Simulation summary

According to DD-r²SCAN, a substitutional Al impurity at the Hf site paired with a substitutional Al impurity at the Hf site (Al_Hf–Al_Hf) in m-HfO₂ (net magnetization 2 μB (q = +2), 1 μB (q = +1)) (remark: the same atoms are lower as another defect) has a mass-weighted atomic displacement between the relaxed +2 and +1 charge states of 3.53 amu^½ Å and a peak atomic displacement for the +2/+1 charge-state pair of 0.34 angstrom.
At the DFT (PBEsol) level, the band of the symmetric Si-C stretch of CH3 bonded to Si (one mode per cell) at the reacting site after the step O-H* + SiMe3(NMe2) → O-SiMe3* + HNMe2 on trimethylsilylated α-cristobalite SiO₂(101) (2.4 OSiMe3/nm², 2.4 OH/nm²) (A_cell = 1.6 nm²) (remark: one of several forms of this termination; the product may have lower forms) shows an average interatomic distance in the bonds that stretch of 1.867 angstrom.
At the rev-vdW-DF2 level, the reaction Rh(acac)(cod)* → Rh(cod)* + acac* on Rh(211) precovered with 11.2 B per nm² (1.78 nm² cell, acac: acetylacetonate, cod: 1,5-cyclooctadiene) shows a breaking Rh-O bond distance at the TS of 2.47 angstrom, an abs(ν_imag) at the TS, rigid slab of 25 1/cm, a net Bader charge of the adsorbate at the transition state of -0.79 e and a zero-point energy correction to the forward activation energy of -0.03 eV.
According to LC-ωPBE-D3(BJ)/SMD//B3LYP-D4, the aqueous cleavage of the Si-Ge bond of SiH2(GeH3)-GeH3 (a cluster model of SiGe) by water (1 further explicit water, in pure water, direct path with no adduct) (remark: this method missed its lab check; the change with temperature is unreliable; ωB97M-V's barriers for Ge and SiGe are far above those from measured etch rates) has a log10 of the Eyring rate constant per bond (s⁻¹) in pure water at 80 °C of -11.7 and a log10 of the Eyring rate constant per bond (s⁻¹) in pure water at 160 °C of -8.3.
At the ωB97M-V/SMD//B3LYP-D4 level, the second transition state in the aqueous cleavage of the Si-Br bond of Si(SiH3)3-Br (a cluster model of silicon after a halogen's etch) by H3PO4 (3 further explicit waters, etchant at 1 mol/L, associative path; at this point: Si-Br breaks and H transfer) shows a Wiberg bond index of the Si–Br bond to the leaving group of 0.20, an intrinsic atomic orbital (IAO) charge on the Si center of 0.35 e and a leaving-bromine IAO charge of -0.68 e.
According to DFT (r2SCAN), Sn diffusion by exchange with a vacancy in MoC (P6̄m2, No. 187) (substitutional on the C site, paired with V_C) (remark: not checked against measurements; an upper bound; activation energies built on it missed their lab check) has a migration energy in the (001) plane of 3.01 eV, an upper bound on the barrier to 3D long-range migration, E_m of 4.71 eV and a highest saddle-point energy for solute jumps, relative to the most stable solute–vacancy pair of 2.75 eV.
According to PBEsol ΔSCF on r²SCAN+rVV10 geometries, a surface O atom (bonded to H and 2 Al, and to Al of the adsorbate; 0.1 Å above the adsorbate-free surface's top heavy atom) beside the adsorbed product of the step O-H* + O-AlMe(OiPr)* → (O)2Al(OiPr)* + CH4 (earlier: AlMe2(OiPr) monomer binds at O-H and loses Me as CH4) on hydroxylated α-Al2O3(0001), with 15.3 bridging OH per nm² (coverage 0.73 per nm²) (remark: its lab check passed, but had no case like this; the product may have lower forms) has an O 1s BE (vs. E_vac of the adsorbate-free surface, one-point calibration to experiment) of 537.08 eV and an oxygen 1s core-electron binding energy shift (ΔCEBE) from the same level in the substrate of 2.74 eV.
At the ωB97X-D3(BJ) level, an intermediate of the gas-phase ligand exchange Zr(N(CH3)2)4 + BH3 → ZrH(N(CH3)2)3 + BH2N(CH3)2 (spin singlet, original and newly formed bonds coexisting) shows an entropy change from the isolated reactants at 298 K and 1 bar of -179.3 J/(mol K), a length of the additional Zr-B bond between the two reactants of 2.45 angstrom, a Mayer bond order of the additional Zr–B bond between the two reactants of 0.27, a length of the additional Zr-H bond between the two reactants of 2.29 angstrom, a Mayer bond order of the additional Zr–H bond between the two reactants of 0.13 and a net charge of the first reactant fragment from Hirshfeld population analysis of 0.23 e.
According to TASK on r²SCAN+rVV10 geometries, R3m γ-InSe with 2% Si_In (Si concentration 3.4×10²⁰ cm⁻³) (bulk van der Waals crystal, ordered neutral dopants on the site next to 3 Se and 1 In in the layer's lower half along z, lattice fixed at undoped-host r2SCAN+rVV10 values, 3m site, without spin-orbit coupling) (remark: the same calculation in HSE06 missed its lab check; another form is close in energy, and other methods may prefer it) has a calculated E_g(charged) − E_g(neutral) for the undoped host with as many extra electrons in jellium of -0.012 eV.
At the TASK level, Zn_Hf defect near the interface between amorphous HfO₂ and the amorphous InGaZnO₄ beneath it (2.6 Å from interface 2 in a-HfO₂, coordinated by 6 O) (remark: one site in one model; includes a wider rearrangement of the stack; involves a charge at which the stack's own anions bond to each other; not converged with the cell's size; the same calculation in HSE06 missed its lab check) shows an effective Hubbard correlation energy U of the defect at charge +1 of 1.82 eV and an effective Hubbard correlation energy U of the defect at charge 0 of -0.23 eV.
According to DFT (r2SCAN), a Zn atom (bonded to 4 O and 1 H; to 5 O without the defect; 1.97 Å from the defect) at an O vacancy holding one H (charge -1; as H on metal; the missing O was bonded to 1 In, 1 Ga and 2 Zn; nearest metals Zn at 1.9 Å, Zn at 2.0 Å, Ga at 2.2 Å, In at 2.2 Å and Ga at 3.4 Å) in amorphous mixed oxide of indium, gallium and zinc in the atomic proportions 1:4:1 (remark: not checked against measurements; a learned potential made the glass; metals trap two of the electrons, and in HSE06 such forms are almost never as stable as charge +1; includes a lasting rearrangement of the glass; without the cell's charged background, about 0.2 eV higher per unit of positive charge; with the core hole its sign may differ) has an initial-state Zn 1s core-level shift (CLS) from the mean Zn binding energy in the defect-free film of 0.49 eV and an initial-state Zn 1s core-level binding energy shift relative to the same atom in the defect-free structure of 0.21 eV.
At the r²SCAN ΔSCF on r²SCAN+rVV10 geometries level, an N atom (in C6H14N; bonded to 2 C, and to 2 Mo of the surface) of the adsorbed product of the step SiH3(NiPr2) → SiH3* + NiPr2* on half-monolayer (2×1) phase of O in triply coordinated sites on Mo(110) (adsorbed at an areal density of 0.89/nm²) (remark: its lab check passed, but had no case like this; the product may have lower forms) shows a N 1s core-level binding energy relative to E_F (calibrated against one experimental peak) of 397.71 eV.
According to r²SCAN+rVV10, a single hafnium atom on the (111) face of iridium has a nearest Ir neighbor distance in the transition-state geometry of the most favorable hop of 2.41 angstrom, an adatom height at the transition state of the easiest hop, relative to the clean surface's outermost atom of 1.94 angstrom, a QTAIM (Bader) charge at the saddle point of the lowest-barrier hop of 1.47 e and an abs(m_s) of the adatom from Hirshfeld partitioning, saddle point of the lowest-barrier hop of 0.00 μ_B.
At the PBEsol on r²SCAN geometries level, dissolved Rh in NiSi2 (Fm-3m) (rich limits set by the pure elements or spontaneous vacancies, ignoring other compounds) (remark: not checked against measurements) shows an equilibrium E_a for interstitial diffusion from the ground-state site, Ni-rich of 4.34 eV and an equilibrium E_a for interstitial diffusion from the ground-state site, Si-rich of 4.66 eV.
At the r²SCAN+rVV10 level, one Ne atom in amorphous phase of HfAl₂O₅ (at one cell's bottleneck, in a ring of 3 Al, 1 Hf and 4 O atoms, centred 2.01 Å from the nearest atom of the undisturbed glass, closest contact Ne to O 2.18 Å, at the transition state) (remark: a learned potential made the glass; bonds of the glass change) shows a guest harm. vib. freq. (highest, glass fixed) of 460 1/cm and a harmonic wavenumber ν̃ of the 2nd highest guest mode in a rigid glass matrix of 370 1/cm.
At the transition-state theory with Eckart tunneling on ωB97M-V//ωB97X-D3(BJ) level, the gas-phase insertion pathway from SiCl(CH₃)₃ + SiF₂ to CH₃Si(CH₃)₂SiClF₂ (remark: this method missed its lab check on rates; may be far slower at low pressure) shows a log10(k_∞/cm³ molecule⁻¹ s⁻¹) at 100 °C of -25.4, a log10(k_∞/cm³ molecule⁻¹ s⁻¹) at 200 °C of -23.2, a log10(k_∞/cm³ molecule⁻¹ s⁻¹) at 300 °C of -21.7 and a log10(k_∞/cm³ molecule⁻¹ s⁻¹) at 400 °C of -20.7.
At the r²SCAN on r²SCAN+rVV10 geometries level, a C atom (in C6H15InN; bonded to 2 H, C and In) of the adsorbed product of the step O-H* + InMe2(dmp) → O-InMe(dmp)* + CH4 (dmp = 3-dimethylaminopropyl) on ZnO(0001) (wurtzite, hydroxylated, 5.6 bridging OH/nm²) (adsorbed at an areal density of 0.92/nm²) (remark: the slab has an unscreened polarization field; the product may have lower forms) shows a Bader charge on C in the ground state of -0.36 e, a Bader charge on C in the core-hole state, including the charge of the hole of -1.13 e and a core-hole-induced increase in the adsorbate's Bader electron count (overestimates CT) of 0.17.
According to rev-vdW-DF2, the reaction Al(N(CH3)2)2(Me-amd)* → Al(N(CH3)2)(Me-amd)* + N(CH3)2* on Al/Cu-terminated θ-CuAl2(101) (Me-amd: N,N'-dimethylacetamidinate) (remark: this method puts whole depositions too far uphill) has a reaction energy at infinite separation of the adsorbed species of -0.37 eV.
According to DFT (PBEsol), the Br interstitial (Brᵢ) in rutile SnO₂ (P4₂/mnm, No. 136) (in the lowest-energy configuration along its migration path) (remark: a rival form or path lies close; not checked against measurements) has a lowest principal elastic dipole moment at charge +1 and E_F = E_v (positive sign: defect expands the lattice) of 14.2 eV, a P_2 (principal elastic dipole components ordered P_1 ≤ P_2 ≤ P_3, positive = expansive), q = +1, E_F = E_VBM of 27.9 eV and a maximum principal elastic dipole, charge +1, E_F − E_VBM = 0 (positive for expansion) of 34.5 eV.
At the binary-encounter-Bethe (BEB) theory on G0W0 levels//ωB97X-D3(BJ) level, gaseous ZnMe(vinyl) (name: methyl(vinyl)zinc) (remark: not checked against measurements) shows a total cross section for ionization by electron impact at 70 eV of 11.5 Å², a total cross section for ionization by electron impact at 100 eV of 11.3 Å², a total cross section for ionization by electron impact at 200 eV of 9.39 Å², a total cross section for ionization by electron impact at 500 eV of 5.89 Å² and a total cross section for ionization by electron impact at 1000 eV of 3.72 Å².
According to HSE06 on r²SCAN geometries, an O atom (bonded to 2 Ga and 1 Zn; 3.10 Å from the defect) at interstitial H (charge -1; as H on metal; nearest metals Zn at 1.6 Å, Zn at 1.8 Å, Zn at 3.1 Å, Zn at 3.2 Å and Ga at 3.3 Å) in amorphous Ga-Zn oxide (Ga:Zn = 1:5) (remark: such values missed their lab check; a learned potential made the glass; usually not the lowest form at this charge) has a C_Q(¹⁷O) of 3.75 MHz.
According to DFT-LDA, wz-Al₀.₇₅Sc₀.₂₅N with Zr and compensating vacancies on 6.25% and 2.08% of the cation lattice sites, respectively ((0001) film, biaxial strain ε = -1%, one Al₃₂Sc₁₂Zr₃N₄₈ quasirandom cell, lowest-lying unconstrained +P to −P path found, 48 f.u.) (remark: not checked against measurements) has a polarization switching barrier of 62.3 meV per formula unit.
At the r²SCAN+rVV10 level, the reaction OH* + AcOH → OAc* + H2O (surface group's replacement) on OH-covered bixbyite In₂O₃(111), bridging OH site density 3.4 per nm² (lateral cell area of 1.78 nm²) (remark: the product isn't quite the equation's) shows a length of the newly formed In-O bond in the product of 2.21 angstrom.
At the DFT (r2SCAN) level, a free-standing 1.06 nm thick (100) film of TiN (Fm-3m) (5 atomic layers, with 5.6 O atoms/nm² adsorbed in an ordered layer on the top face, 300 K, current along [001]) (remark: not checked against measurements; partly reconstructed from the ideal cut) shows a ballistic electrical conductance per unit transverse length of 11.6 G₀/nm, a ballistic conductance normalised to cross-sectional area of 0.853 ×10¹⁵ S/m², a ballistic conductance per unit area relative to bulk of 0.757, a conductivity normalised by its bulk value at the same constant τ of 0.643 and a ballistic conductance normalized to the clean-film value in the same crystallographic direction of 0.723.